DFT results

formula, system, functional, remark, result
[RuO(O2)(OH)3]⁻(aq), "trigonal bipyramidal, triplet, ligand bound by 1 O; ligand, in any protonation state: peroxide", ωB97M-V/SMD//B3LYP-D4 with no outer waters, "a ligand is largely a radical, so the oxidation state is only formal", Wiberg bond order from Ru to the ligand's O 0.35; Wiberg bond order from Ru to oxo 1.58; lowest Wiberg bond order from Ru to hydroxide 0.53; highest Wiberg bond order from Ru to hydroxide 0.73
[Ru(HO2)(H2O)5]³⁺ in aqueous solution, "octahedral, triplet, ligand bound by 1 O, protonated at O; ligand, in any protonation state: peroxide", ωB97M-V/SMD//B3LYP-D4 with no outer waters, "a structure keeps a stray imaginary mode; a ligand is largely a radical, so the oxidation state is only formal", Wiberg bond order from Ru to the ligand's O 0.62; lowest Wiberg bond order from Ru to water 0.32; highest Wiberg bond order from Ru to water 0.43